With GGA-PBE, we obtain for Th3Pt3Sb4 (space group I-43d) a volume per atom of 24.6 Å³/atom.

Calculations on beta1-Cu3Al (space group Fm-3m) with r²SCAN yield a volume per atom of 12.1 Å³/atom.

Calculations on HfVSi (space group I4/mmm) with GGA-PBE yield a volume per atom of 16.1 Å³/atom.

Calculations on Ca2BiCrO6 (space group Cmc2_1) with r2SCAN+U yield a volume per atom of 14.5 Å³/atom.